Computed values

| Compound | Space group | Case | Theory | Remark | Result |
|---|---|---|---|---|---|
| tetragonal Pt3Al | #127 | ruthenium incorporated on the platinum sublattice (Ru_Pt) (site 1 of 3), 1 out of 24 | HSE12s | - | D(E) averaged from about 0.4 eV below to about 0.4 eV above EF 0.414 states/eV per atom |
| orthorhombic Y2Zn3Ge | #69 | neutral yttrium-site vacancy (V_Y) (next to 4 Ge and 8 Zn), supercell of 36 atoms | r2SCAN+rVV10 | - | D(E) averaged from about 0.4 eV below to about 0.4 eV above EF 0.463 states/eV per atom |
| monoclinic GaCl | #12 | sheet, layer count 3 | rVV10 | - | CBM depth below vacuum 4.78 eV |
| monoclinic ordered Cd0.375Hg0.625Te | #8 | phosphorus incorporated on the tellurium sublattice (P_Te) (site 6 of 8), 1 out of 16 | DFT (r2SCAN) | - | substitutional energy 1.22 eV |
| rhombohedral ordered Mg1.5Zn1.5La | #160 | - | WC | - | D(E) averaged from about 0.2 eV below to about 0.2 eV above EF 0.490 states/eV per atom |
| rhombohedral Pd3Zn2Al2 (0001) surface | #166 | film thickness 13.6 Å | DFT-LDA | - | WF 4.03 eV |
| Cd4ZnS4Se | R3m | (11-20) surface, 4.1 Å film | DFT-LDA | - | CBM depth below vacuum 4.00 eV |
| Cr3Ir | Pm-3n | Nb substituting for Cr, 1 in 24 | MS-B86bl | doubtful: it includes the strain energy of another functional's geometry | substitutional energy -0.15 eV |
| δ-AuSn | P63/mmc | As substituting for Au, 1 in 16 | GAM | doubtful: it includes the strain energy of another functional's geometry | substitutional energy 0.71 eV |
| monoclinic ordered RuAl0.5Ga1.5 | #5 | - | TM | - | energy of mixing ΔE_mix (reference states: RuAl2 and RuGa2, both in space group Fddd) -4.805 meV per atom |
| tetragonal NbFeNiGa | #119 | - | r2SCAN+rVV10 | - | volume per atom 12.8 A^3/atom |
| tetragonal ordered Mg0.5Zn0.5Sc | #123 | neutral antisite zinc on the scandium sublattice (Zn_Sc), 32-atom cell, μi = μi(pure element) | r2SCAN+D3(BJ) | - | defect formation enthalpy ΔHf 0.63 eV |